Calculated properties

Calculations on gaseous SnMe2(NH2)2 (name: diamidodimethyltin) with B2GP-PLYP-D3(BJ)//ωB97X-D3(BJ) (remark: not checked against measurements) yield a vertical IP of 8.64 eV and an adiabatic ionisation potential (AIP) of 8.01 eV.
With PBE0-D3(BJ)//ωB97X-D3(BJ), we obtain for gaseous Ni(OH)2 (name: dihydroxonickel) (remark: not checked against measurements) a vertical IP of 10.25 eV, an adiabatic ionisation potential (AIP) of 9.98 eV, a vertical EA of 1.30 eV, an adiabatic electron affinity (AEA) of 1.53 eV and a vertical detachment energy (VDE) of the anion of 1.74 eV.
With CCSD(T)//ωB97X-D3(BJ), we obtain for gaseous MoF2(OH) (name: difluoro(hydroxo)molybdenum) (remark: not checked against measurements) a vertical IP of 9.30 eV, an adiabatic ionisation potential (AIP) of 8.69 eV and a vertical EA of 0.90 eV.
Calculations on gaseous AlHPh (name: hydrido(phenyl)aluminium) with B2GP-PLYP-D3(BJ)//ωB97X-D3(BJ) (remark: not checked against measurements) yield a vertical IP of 7.26 eV, an adiabatic ionisation potential (AIP) of 6.40 eV, a vertical EA of 0.70 eV, an adiabatic electron affinity (AEA) of 1.11 eV and a vertical detachment energy (VDE) of the anion of 1.43 eV.
Calculations on gaseous Si(OMe)(OEt) (name: ethoxo(methoxo)silicon) with r2SCAN-D4//ωB97X-D3(BJ) (remark: not checked against measurements) yield a vertical IP of 8.80 eV and an adiabatic ionisation potential (AIP) of 8.13 eV.
Calculations on gaseous BaH (name: barium monohydride) with CCSD(T)//ωB97X-D3(BJ) (remark: not checked against measurements) yield a vertical IP of 4.78 eV, an adiabatic ionisation potential (AIP) of 4.76 eV, a vertical EA of 0.80 eV, an adiabatic electron affinity (AEA) of 0.84 eV and a vertical detachment energy (VDE) of the anion of 0.85 eV.
Calculations on gaseous AlCl2(NH2) (name: amidodichloroaluminium) with r2SCAN-D4//ωB97X-D3(BJ) (remark: this method's mean absolute error is over its lab check's limit) yield a vertical IP of 10.15 eV.
With PBE0-D3(BJ)//ωB97X-D3(BJ), we obtain for gaseous VO2F (name: fluorodioxovanadium) (remark: not checked against measurements; the double hybrid and the other functionals disagree) a vertical IP of 11.72 eV, an adiabatic ionisation potential (AIP) of 11.25 eV and a vertical detachment energy (VDE) of the anion of 3.19 eV.
With B2GP-PLYP-D3(BJ)//ωB97X-D3(BJ), we obtain for gaseous Ru(dmae)2 (name: bis(2-dimethylaminoethoxo)ruthenium) (remark: not checked against measurements; a ground state's spin is unsure) a vertical IP of 5.88 eV and an adiabatic electron affinity (AEA) of 0.33 eV.
With r2SCAN-D4//ωB97X-D3(BJ), we obtain for gaseous NF (name: nitrogen monofluoride) (remark: not checked against measurements) a vertical IP of 12.84 eV, an adiabatic ionisation potential (AIP) of 12.46 eV, an adiabatic electron affinity (AEA) of 0.09 eV and a vertical detachment energy (VDE) of the anion of 0.42 eV.
Calculations on gaseous PCl3 (name: phosphorus trichloride) with ωB97M-V//ωB97X-D3(BJ) yield a vertical IP of 10.42 eV.
Calculations on gaseous Hf(NH2)2(NMe2)2 (name: diamidobis(dimethylamido)hafnium) with B2GP-PLYP-D3(BJ)//ωB97X-D3(BJ) (remark: not checked against measurements) yield a vertical IP of 7.82 eV and an adiabatic ionisation potential (AIP) of 7.05 eV.
Calculations on gaseous In(OH)3 (name: trihydroxoindium) with r2SCAN-D4//ωB97X-D3(BJ) (remark: not checked against measurements) yield a vertical IP of 10.40 eV, an adiabatic ionisation potential (AIP) of 10.09 eV, a vertical EA of 0.52 eV, an adiabatic electron affinity (AEA) of 1.42 eV and a vertical detachment energy (VDE) of the anion of 2.45 eV.
With r2SCAN-D4//ωB97X-D3(BJ), we obtain for gaseous MoO2Cl(NH2) (name: amidochlorodioxomolybdenum) (remark: not checked against measurements) a vertical IP of 10.56 eV, an adiabatic ionisation potential (AIP) of 10.18 eV and a vertical EA of 0.58 eV.
With B2GP-PLYP-D3(BJ)//ωB97X-D3(BJ), we obtain for gaseous NHCl2 (name: dichloroamine) a vertical IP of 10.33 eV.
Calculations on gaseous SFCl (name: chlorofluorosulfur) with B2GP-PLYP-D3(BJ)//ωB97X-D3(BJ) (remark: not checked against measurements) yield a vertical IP of 9.78 eV and a vertical detachment energy (VDE) of the anion of 3.58 eV.
Calculations on gaseous BMe2(OEt) (name: ethoxydimethylborane) with CCSD(T)//ωB97X-D3(BJ) (remark: not checked against measurements) yield a vertical IP of 10.47 eV and an adiabatic ionisation potential (AIP) of 9.59 eV.
With CCSD(T)//ωB97X-D3(BJ), we obtain for gaseous SnH(OMe) (name: hydrido(methoxo)tin) (remark: not checked against measurements) a vertical IP of 9.10 eV, an adiabatic ionisation potential (AIP) of 8.65 eV, a vertical EA of 0.72 eV, an adiabatic electron affinity (AEA) of 0.90 eV and a vertical detachment energy (VDE) of the anion of 1.01 eV.
Calculations on gaseous TMDSO (name: 1,1,3,3-tetramethyldisiloxane) with PBE0-D3(BJ)//ωB97X-D3(BJ) yield a vertical IP of 9.67 eV and an adiabatic ionisation potential (AIP) of 9.22 eV.
Calculations on gaseous GeH3(vinyl) (name: vinylgermane) with ωB97M-V//ωB97X-D3(BJ) (remark: not checked against measurements) yield a vertical IP of 10.16 eV and an adiabatic ionisation potential (AIP) of 9.55 eV.
With B2GP-PLYP-D3(BJ)//ωB97X-D3(BJ), we obtain for gaseous RuH2(CO)4 (name: tetracarbonyldihydridoruthenium) (remark: not checked against measurements) a vertical IP of 9.97 eV, an adiabatic ionization potential with rearrangement of the cation of 8.24 eV, an adiabatic electron affinity (AEA) of 0.34 eV and a vertical detachment energy (VDE) of the anion of 1.45 eV.
Calculations on gaseous BH(OMe)2 (name: dimethoxyborane) with PBE0-D3(BJ)//ωB97X-D3(BJ) (remark: not checked against measurements) yield a vertical IP of 10.39 eV and an adiabatic ionisation potential (AIP) of 10.07 eV.
Calculations on gaseous IrMe(CO)2 (name: dicarbonyl(methyl)iridium) with PBE0-D3(BJ)//ωB97X-D3(BJ) (remark: not checked against measurements) yield a vertical IP of 8.69 eV, an adiabatic ionisation potential (AIP) of 8.12 eV, a vertical EA of 1.34 eV, an adiabatic electron affinity (AEA) of 1.67 eV and a vertical detachment energy (VDE) of the anion of 2.01 eV.
Calculations on gaseous ReF3 (name: rhenium trifluoride) with r2SCAN-D4//ωB97X-D3(BJ) (remark: not checked against measurements) yield a vertical IP of 8.86 eV, an adiabatic ionisation potential (AIP) of 8.77 eV, a vertical EA of 0.75 eV, an adiabatic electron affinity (AEA) of 1.75 eV and a vertical detachment energy (VDE) of the anion of 2.11 eV.
Calculations on gaseous SiH3(dmae) (name: (2-dimethylaminoethoxy)silane) with CCSD(T)//ωB97X-D3(BJ) (remark: not checked against measurements) yield a vertical IP of 8.85 eV and an adiabatic ionization potential with rearrangement of the cation of 7.59 eV.
With B2GP-PLYP-D3(BJ)//ωB97X-D3(BJ), we obtain for gaseous Sb(OH)2 (name: dihydroxoantimony) (remark: not checked against measurements) a vertical IP of 7.84 eV, an adiabatic ionisation potential (AIP) of 7.36 eV, a vertical EA of 0.72 eV, an adiabatic electron affinity (AEA) of 1.00 eV and a vertical detachment energy (VDE) of the anion of 1.17 eV.
With B2GP-PLYP-D3(BJ)//ωB97X-D3(BJ), we obtain for gaseous ZnCl(OtBu) (name: (tert-butoxo)chlorozinc) (remark: not checked against measurements) a vertical IP of 9.81 eV, an adiabatic ionisation potential (AIP) of 9.33 eV, an adiabatic electron affinity (AEA) of 0.73 eV and a vertical detachment energy (VDE) of the anion of 2.08 eV.
Calculations on gaseous MoO (name: molybdenum monoxide) with CCSD(T)//ωB97X-D3(BJ) (remark: not checked against measurements) yield a vertical IP of 7.46 eV and a vertical EA of 1.21 eV.
With PBE0-D3(BJ)//ωB97X-D3(BJ), we obtain for gaseous Si(CH2Ph)(OMe)3 (name: (benzyl)trimethoxysilane) (remark: not checked against measurements) a vertical IP of 8.37 eV and an adiabatic ionisation potential (AIP) of 7.85 eV.
With B2GP-PLYP-D3(BJ)//ωB97X-D3(BJ), we obtain for gaseous GaH2Ph (name: dihydrido(phenyl)gallium) (remark: not checked against measurements) a vertical IP of 9.28 eV, an adiabatic ionisation potential (AIP) of 8.95 eV, a vertical EA of 0.17 eV, an adiabatic electron affinity (AEA) of 0.32 eV and a vertical detachment energy (VDE) of the anion of 0.89 eV.
Calculations on gaseous RuH3 (name: ruthenium trihydride) with r2SCAN-D4//ωB97X-D3(BJ) (remark: not checked against measurements) yield a vertical IP of 8.85 eV, an adiabatic ionization potential with rearrangement of the cation of 7.98 eV and a vertical EA of 0.91 eV.
Calculations on gaseous BH3(NHMe2) (name: (dimethylamine)trihydridoboron) with B2GP-PLYP-D3(BJ)//ωB97X-D3(BJ) (remark: not checked against measurements) yield a vertical IP of 10.31 eV and an adiabatic ionisation potential (AIP) of 8.81 eV.